Task: estimate the transition-state theory on optB88-vdW//r2SCAN+rVV10 result for the reaction [C2H6N]* + HfCl4 → Cl* + [C2H6N]HfCl3* at a full inhibitor layer of (dimethylamino)trimethylsilane (bound by SiMe3(NMe2) → SiC3H9* + C2H6N*; 1.2 per nm²) on W(110), with half a layer of O in threefold hollows (2×1) (1.70 nm² cell, gas at 10 Pa) (remark: not checked against measurements; a higher saddle may lie on the way; an unconfirmed saddle; other bonds change too; the product can fall back, so it assumes a further step that takes 1 s; with estimated vibrations).
Answer: log10 of net reaction events per site per second at 150 °C, disregarding competing reactions -0.3, log10 of net reaction events per site per second at 250 °C, disregarding competing reactions 1.8 and log10 of net reaction events per site per second at 350 °C, disregarding competing reactions 0.5

Q: What does optB88-vdW//r2SCAN+rVV10 give for bis(cyclopentadienyl)nickel adsorbed on a full inhibitor layer of aniline (bound by aniline → C6H6N* + ½ H2; 1.9 per nm²), less one molecule per cell, on bare Ru(0001) (1.57 nm² cell) (remark: not checked against measurements)?
A: The E_ads of the molecule (negative = bound) is -2.97 eV.

Task: estimate the r2SCAN+rVV10 result for the reaction Cl* + PH2(tBu) → PH(tBu)* + HCl (PH2(tBu) = (tert-butyl)phosphine) on Cl-covered Si0.5Ge0.5(100)-(2×1) in which both atoms of every dimer carry one Cl each (1.22 nm² supercell) (remark: this method missed its lab check on barriers; one random arrangement of the alloy).
Answer: saddle-point energy relative to the isolated reactants 0.41 eV and largest barrier from a minimum on the path itself 0.82 eV

Task: estimate the r2SCAN+rVV10 result for the reaction F* + HfCl4 → Cl* + HfFCl3 on amorphous HfO2 bearing 6.7 fluorine atoms per square nanometer (1.19 nm² supercell) (remark: this method missed its lab check on barriers; includes a rearrangement of the surface; one patch of a glass that a learned potential made; the saddle may be that of another motion; the slab has a lower form).
Answer: Ea from the adsorbed state 0.81 eV

Task: estimate the transition-state theory on optB88-vdW//r2SCAN+rVV10 result for bis(ethylcyclopentadienyl)ruthenium adsorbed on a full inhibitor layer of (dimethylamino)trimethylsilane (bound by SiMe3(NMe2) + H* → SiC3H9* + C2H7N; 2.5 per nm²) on amorphous Si2N2O surface terminated with 1.7 NH2, 3.4 OH and 3.4 NH groups per nm² (1.18 nm² supercell) (remark: not checked against measurements; one patch of a glass that a learned potential made; the slab has a lower form; with estimated vibrations).
Answer: Ea(molecular desorption, 250 °C) in the Arrhenius rate law 0.76 eV, log10(k_des/s⁻¹) for molecular desorption at 150 °C 9.1, log10(k_des/s⁻¹) for molecular desorption at 250 °C 10.9 and log10(k_des/s⁻¹) for molecular desorption at 350 °C 12.1

Q: What does transition-state theory on r2SCAN+rVV10 give for H2 adsorbed on TiN(111), with a full layer of O in the places of the next N, and H on one O in three, carrying the product of O-H* + MoOF4 → O-MoOF3* + HF (0.93 nm² cell) (remark: not checked against measurements)?
A: The Ea(molecular desorption, 250 °C) in the Arrhenius rate law is 0.01 eV, the log10 of the pre-exponential for desorption of the adsorbed molecule without reaction, in s⁻¹, at 250 °C is 12.1, the log10(k_des/s⁻¹) for molecular desorption at 150 °C is 12.0, the log10(k_des/s⁻¹) for molecular desorption at 250 °C is 12.0, the log10(k_des/s⁻¹) for molecular desorption at 350 °C is 12.0 and the log10(k_des/s⁻¹) for molecular desorption at 450 °C is 12.0.

Q: What does transition-state theory on rev-vdW-DF2//r2SCAN+rVV10 give for bis(ethylcyclopentadienyl)ruthenium adsorbed on a full inhibitor layer of (dimethylamino)trimethylsilane (bound by SiMe3(NMe2) → SiC5H14N* + ½ H2; 1.9 per nm²) on clean (110) facet of Cu (A = 1.08 nm², P = 10 Pa) (remark: not checked against measurements; with estimated vibrations)?
A: The log10 of the fractional coverage of physisorbed or chemisorbed intact molecules in equilibrium with the gas at 250 °C, not counting reactions is -8.5.

Task: estimate the transition-state theory on optB88-vdW//r2SCAN+rVV10 result for tricarbonyl(trimethylenemethane)ruthenium adsorbed on a full inhibitor layer of pinacolborane (bound by HBpin + H* → BC6H12O2* + H2; 1.7 per nm²) on a-Si3N4 slab terminated by NH2 (4.3 nm⁻²) and NH (4.3 nm⁻²) (1.16 nm² supercell) (remark: not checked against measurements; one patch of a glass that a learned potential made; the slab has a lower form; with estimated vibrations).
Answer: log10(k_des/s⁻¹) for molecular desorption at 150 °C 9.8, log10(k_des/s⁻¹) for molecular desorption at 250 °C 11.3 and log10(k_des/s⁻¹) for molecular desorption at 350 °C 12.3